1. GaAl3As2Sb2 in P3m1, (11-20) surface plane, t_film = 6.3 Å: DFT-PBEsol E_vac − E_CBM 4.59 eV
2. BaSr2CaMg4Co4Ga8 in I4/mmm: DFT-HSE06 (remark: doubtful: it includes the strain energy of another functional's geometry) mixing enthalpy with respect to P4/mmm BaSrMg2Co2Ga4 and P4/mmm SrCaMg2Co2Ga4 20.69 meV atom⁻¹
3. Cs2PbCl2Br2 in I4/mmm: DFT-PBEsol E_f -1.64 eV atom⁻¹
4. AgBiF4 in P4/mmm, (101) surface plane, t_film = 9.8 Å: DFT-r2SCAN E_vac − E_CBM 3.82 eV
5. Ni2Ag2In5Bi in P3m1, (11-20) surface plane, t_film = 4.5 Å: DFT-r2SCAN (remark: doubtful) density of states within about 0.2 eV of the Fermi energy 0.485 states/eV per atom
6. Sr3Ga2P4 in C2/c: MACE-MPA-0+D3(BJ) (machine-learned potential) average volume per atom 24.2 Å³/atom
7. A15 Nb3Ge in Pm-3n, Sc substituting for Nb, 4.17% Sc: DFT-PBEsol density of states within about 0.4 eV of the Fermi energy 1.067 states/eV per atom
8. stannite Cu2HgSnSe4 in I-42m, Be substituting for Sn, 1 in 4: DFT-PBEsol (remark: doubtful: the moment doesn't fit the electron count, so bands are partly filled on this k-mesh) total spin moment ms of the cell 0.517 μB, maximum local spin moment 0.025 μB
9. HfTi3C2N2 in P4mm, (110) surface plane, t_film = 8.7 Å: DFT-HSE06 (remark: doubtful) work function 3.19 eV
10. HgIn4As4Se in R3m, (11-20) surface plane, t_film = 8.6 Å: HISS (remark: doubtful: it includes the strain energy of another functional's geometry) γ_surf 0.51 J/m2
11. Ga2TeS, neutral Ga vacancy (next to 1 Ga, 2 S and 1 Te) in a sheet, 32-atom cell: HISS (remark: doubtful) E_vac − E_CBM 6.08 eV
12. WRh5 in Amm2, (010) surface, 6.8 Å film: DFT-r2SCAN mean nearest-neighbour distance 2.580 Å, vertical distance between the film's topmost and bottommost nuclei 5.496 Å, shortest nearest-neighbor distance 2.531 Å